Within DFT (r2SCAN), chemically disordered fcc Cu0.917In0.083 is found to have an average Bader charge of Cu of -0.03 e and an average Bader charge of In of 0.37 e.